Simulation summary

| crystal | theory | remark | film electronic permittivity (out-of-plane) |
|---|---|---|---|
| epitaxial SrHfO$_3$/Ge(100) junction, with 4 added O atoms | r2SCAN+rVV10 | not checked against measurements | 4.22 |
| trigonal Mg(OH)$_2$(0001)/cubic RuAl(110) junction | r2SCAN+rVV10 | this method missed its lab check | 2.55 |
| Fm-3m MgO(100) on Fm-3m Au(100) | r2SCAN+rVV10 | this method missed its lab check | 3.02 |
| tetragonal ZrO$_2$(101)/ML SnS$_2$ junction | r2SCAN+rVV10 | this method missed its lab check | 5.11 |
| monoclinic ScAl$_3$N$_4$(010)/hexagonal MoN(11-20) junction | r2SCAN+rVV10 | this method missed its lab check | 4.80 |
| P63mc AlN(10-10) on Fm-3m HfN(100) | r2SCAN+rVV10 | this method missed its lab check | 4.20 |
| Pnma LaYO3(100) on Fm-3m Ag(110) | r2SCAN+rVV10 | this method missed its lab check | 4.32 |
| orthorhombic AlGaN$_2$(100)/hexagonal MoN(11-20) junction | r2SCAN+rVV10 | this method missed its lab check | 4.76 |